Simulation summary

Y₆N₅F (C2/m) / optB88-vdW / D(E) averaged from about 0.4 eV below to about 0.4 eV above E_F: 0.210 states/eV per atom
Co₂Pd₈Ga (C2/m) / PET-OMat-S (machine-learned potential) (remark: without LO-TO splitting) / maximum zone-center phonon frequency (no LO-TO splitting): 217 cm-1
MgPb₂Hg₂Te₅ (Imm2) / AK13 / calculated E_g (direct): 1.393 eV
RbLaSe₂ (R-3m) / DFT-r2SCAN / hole effective mass (harmonic mean over directions): 0.677 m_e / Voigt–Reuss–Hill shear modulus: 20.36 GPa / polycrystalline Young's modulus (Hill): 51.03 GPa / elastic stiffness constant C11: 68.14 GPa / elastic stiffness constant C12: 20.53 GPa
KAg₃ZnC₆N₆ (P312) / DFT-HSE06 / average volume per atom: 20 Å3/atom
ordered Mg₀.₅Hg₀.₅S₀.₂₅Se₀.₇₅ (R3m), -1.5% uniaxial strain along [1-100] / DFT-HSE06 / average transverse strain: 0.530 %
ordered Ge₀.₅Sn₀.₅ZrC (I-4m2) / DFT-HSE06 / formation energy per atom: 0.3 eV per atom
LaAgSbF (P4/nmm), on the lattice of LaAgAsF / DFT-r2SCAN / D(E) averaged from about 0.2 eV below to about 0.2 eV above E_F: 0.028 states/eV per atom